Within r2SCAN with HSE06 band edges, a H interstitial defect in CuGaOS (P2₁/c, monoclinic) is found to have a transition level above valence band (+1/-1) of 0.74 eV and a transition level below conduction band (+1/-1) of 0.59 eV.
Within r2SCAN, interstitial Mo (Moᵢ) diffusion in wurtzite gallium(III) nitride (P6₃mc, hexagonal) (q = +3, unpaired electrons: 3) (remark: If the spin changes on the way, to 1 unpaired electrons, the barrier in r2SCAN could be as low as 1.70 eV; If the spin changes on the way, to 1 unpaired electrons, the barrier in HSE06 could be as low as 1.93 eV) is found to have a migration barrier (within the (0 0 1) plane) of 1.81 eV and a upper bound on the migration barrier (in all three dimensions) of 2.12 eV.
The (101̄0) facet of ZrCoSn (P6̄2m, hexagonal) (ZrCoSn-terminated, with Sn beneath) was studied in r2SCAN, where its work function equals 4.13 eV.
The (0001) facet of Zr₂Fe₃Si (P6₃/mmc, hexagonal) (terminated by a half layer of Si, with Zr beneath) was studied in r2SCAN, where its outer atoms move out from slab middle (Si) equals -0.08 Å.
The (0 0 1) facet of PrRhSi₂ (Cmcm, orthorhombic) (PrRhSi₂-terminated, with PrRhSi₂ beneath) was studied in r2SCAN, where its work function equals 3.87 eV.
A H interstitial defect in ZnWN₂ (P6₃/mmc, hexagonal) (in the growth that favours it most) was studied in r2SCAN with HSE06 band edges, where its formation energy with Fermi level in mid gap equals 2.79 eV.
Within r2SCAN+rVV10, Ac2GeAt2 (R-3m) is found to have an energy above hull of 0.0 meV/atom, a density of 7.38 g/cm³ and a formation energy with spin-orbit coupling of -1.238 eV/atom.
Within r2SCAN+rVV10 with HSE06 band edges, a vacant Sb site in Al₂SbAs (I4̄2d, tetragonal) (remark: further charges may be stable) is found to have a transition level above valence band (+3/+1) of 0.08 eV, a transition level below conduction band (+3/+1) of 1.75 eV, a transition level above valence band (+1/-1) of 0.94 eV, a transition level below conduction band (+1/-1) of 0.89 eV, a transition level above valence band (-1/-2) of 1.72 eV and a transition level below conduction band (-1/-2) of 0.11 eV.